Simulation summary

Compound, System, Method, Mean q_B(Ba) [e], Mean q_B(Hf) [e], Mean q_B(Zr) [e], Mean q_B(O) [e]
Ba-doped antipolar orthorhombic Pbca Hf₀.₅Zr₀.₅O₂ with 6.25% Ba on the cation sites and 3.12% charge-compensating O vacancies on the O sites, "+2% biaxial strain relative to the polar phase's (111) plane, lowest-energy orientation for this phase, one Hf₁₅Zr₁₅Ba₂O₆₂ SQS cell", r²SCAN+rVV10, 1.55, 2.72, 2.68, -1.36